Computed values

transition-state theory on rev-vdW-DF2//r2SCAN+rVV10 run on TiN(100) (clean surface), bis(ethylcyclopentadienyl)ruthenium adsorbed on a full inhibitor layer of methanesulfonic acid (bound by MeSO3H → CH3SO3* + ½ H2; 5.6 per nm²), 1.78 nm² surface unit cell (remark: not checked against measurements; with estimated vibrations) finished: log10 of the first-order rate constant for molecular desorption in s⁻¹ at 150 °C = 12.5
ωB97M-V//r2SCAN+rVV10 run on hydroxylated (-111) surface of monoclinic HfO2 with terminal and bridging OH coverages of 2.3 and 2.3 nm⁻², respectively, reaction Ru(EtCp)2 → Ru(EtCp)* + EtCp* (Ru(EtCp)2 = bis(ethylcyclopentadienyl)ruthenium), 1.31 nm² surface unit cell (remark: not checked against measurements) finished: ΔE, separated reactants → adsorbed products, annealed surface = 0.72 eV